- Ru2Al3 in I4/mmm, free-standing (101) nanofilm (thickness 0.66 nm), 11 atomic layers, both faces Al-terminated and cut 0.58 Å above the next Al layer: r²SCAN relaxed d_1,2 (top layer = 1) 0.338 Å, relaxed d_2,3 (top layer = 1) 0.622 Å, relaxed d_3,4 (top layer = 1) 0.427 Å